Simulation summary

Formula  Case  Method  Minimum Sn–O distance between central atom and ligand [Å]  Maximum centre-to-ligand Sn–O distance [Å]  Smallest O–Sn–O valence angle [°]  Largest oxygen–tin–oxygen bond angle [°]
gaseous Sn(OEt)4⁻  doublet, anion of: tetraethoxotin  ωB97X-D3(BJ)  2.014  2.086  91  173